crystal  space group  system  functional  remark  net moment [μB per atom]
Mg2GdAu  I4/mmm  -  WC  -  0.00
Mn2Hg3Se2Te3  C2/m  -  GGA-PBEsol  -  0.55
Fe5Ge  P-3m1  -  LDA  -  1.58
Fe2AsI  R3m  in the Fe2AsBr lattice  SCAN  -  1.15
RhCo6Pt  P-6m2  -  PBEsol+SOC  -  1.40
CsReCl6  R-3m  at p = 1 GPa  GGA-PBEsol  -  0.25
Fe2Ni9Cu  P4/mmm  -  GGA-PBEsol  -  0.92
Ni2Cu3Au3  P2/m  -  vdW-DF-cx  -  0.05
MnCu4Hg5  P4/mmm  -2.4% biaxial strain parallel to (001)  GGA-PBEsol  -  0.36
Cr2VNb2N5  P-1  ordered C2/m structure  GGA-PBEsol  -  0.51
Na2AuCoO4  Pm  +1% biaxial strain parallel to (100)  GGA-PBEsol  -  0.00
ZrRu2N  P4/nmm  -  HSE  -  0.32
Fe5MnPt6  Immm  -  r²SCAN  not the ground state  1.88
CoFe6  R-3m  in the CoCu6 lattice  GGA-PBEsol  -  2.24
BaSrCrSnO6  F-43m  -  GGA-PBEsol  -  0.20
Ti2Hf2O7  C2/m  -  HSE  -  0.18
Mn2Fe2Ni3  R3m  at 15 GPa  GGA-PBEsol  -  0.34
MnFe6Ge6  Immm  -  SOGGA  -  1.12
Ti3MoCo4  R-3m  -  r²SCAN  -  0.70
Nb2VMn3  P63/mmc  120° spin configuration  GGA-PBEsol  doubtful  0.00
La2NiZrO6  R-3  in the La2NiTiO6 lattice  HSEsol  -  0.20
FeNiF6  R-3  -  HSE  doubtful: the cells may be in different spin or electronic states, so their differences needn't come from the stated change  0.75
FrTlMnF5  Pmmm  -  HSE  -  0.00
Fe3Ir3Co8  Cmmm  +3% strain along the [010] axis, no transverse cell relaxation  GGA-PBEsol  -  1.53
C10H14FeN4O12  P-1  at p = 2 GPa  rVV10  -  0.10
MnCo2InN  P4/mmm  -  HSE  -  1.16
BaCrSe3  Pm-3m  on the lattice of BaMoSe3  HSE  -  0.57
Ti2Fe2Ir2SnAl  P-4m2  -3% uniaxial strain along [110]  AM05  -  0.13
CuPbMg2O4  Pmm2  in the CdPbMg2O4 lattice  LDA  -  0.00
MnPd6In  P4/mmm  -  WC  -  0.51
TiCoPtAl  F-43m  -  vdW-DF-cx  -  0.36
Fe2Ir4Cu3  C2/m  -  r²SCAN  -  0.76